Q: What does HISS give for Hf$_{3}$TiCN$_{3}$ in P4/mmm (at the lattice parameters of Hf$_{3}$ZrCN$_{3}$)?
A: The calculated energy band gap is 0.0 eV.